Simulation summary

N1 Sc2 Sn2 Y2 (I4/mmm) was studied in AM05, where its electronic DOS in a window of about ±0.2 eV centered on the Fermi energy equals 0.887 states/eV per atom.
Al1 Ba2 O6 Ta1 (Fm-3m) (under 5 GPa) was studied in GW (G0W0@PBEsol), where its computed lowest direct band-gap energy E<sub>dir</sub> equals 5.346 eV.